formula & space group & functional & real part ε_1 of the complex permittivity for 633 nm light & ε_2 at 633 nm \\
\hline
Y3Zn4Al7 & #12 & r2SCAN meta-GGA & 2.1 & 29 \\
Y3CuAu3 & #44 & r2SCAN meta-GGA & -11 & 14 \\
Ru2ZrIn & Fm-3m & r2SCAN meta-GGA & 5.7 & 27 \\
YTiNi2 & #123 & r2SCAN meta-GGA & -0.10 & 18 \\
Y3NiRh2In3 & #189 & r2SCAN meta-GGA & 1.7 & 16 \\
RhPt2Cu & #65 & r2SCAN meta-GGA & -22 & 21 \\
Y5Sb4P & #139 & r2SCAN+rVV10 & 8.1 & 11 \\
Sc2CoPtC & P4/mmm & r2SCAN meta-GGA & -1.2 & 16 \\
Ti3AgN & #221 & r2SCAN meta-GGA & 5.2 & 23 \\
LaZnGaAl2 & I-4m2 & r2SCAN meta-GGA & 0.20 & 30 \\
Zr5AgBi3 & P63/mcm & r2SCAN meta-GGA & 2.3 & 19 \\
RhIrAl2 & P4/mmm & r2SCAN meta-GGA & 1.2 & 15 \\
LaAuAsF & #129 & r2SCAN meta-GGA & 22 & 11 \\
Hf3Zr2Mn & Cmmm & r2SCAN meta-GGA & 2.8 & 24 \\
YNi2Al & R-3m & r2SCAN meta-GGA & -5.8 & 16 \\
SrRu2Ga2C & #123 & r2SCAN meta-GGA & -0.61 & 18 \\